crystal  space group  case  method  remark  trap level Et − Ev (+/0) [eV]  trap depth Ec − Et (+/0) [eV]
HfZrO4  Cmmm  Ta on Zr's site  HSE06  spin-orbit coupling matters here, and is left out; less sure for a partly filled d or f shell; the host's gap may be too narrow; this method missed its lab check  4.51  0.80
tetragonal ZrO2  -  lithium at an interstitial site  HSE06  a lower state may be missing; the host's gap may be too narrow; this method missed its lab check  5.70  0.04